InGaSSe in P63mc, sheet, 2 layers
functional: r2SCAN+D3(BJ)
remark: doubtful
electron affinity: 3.80 eV

ZrSnS₂Se₂ in #10, Bi_Se defect, 1 in 8
functional: PBE+D3(BJ)
density of states within about 0.4 eV of the Fermi level: 0.248 states/eV per atom

NbVMoO8 in Cm, F substituting for O (site 5 of 8), 6.25% F
functional: rSCAN
net spin moment of the cell: 1 μB
largest spin moment on one atom: 0.876 μB

Ga₄AlAsP₂Sb₂ in #8
functional: DFT-LDA
formation energy: -0.27 eV/atom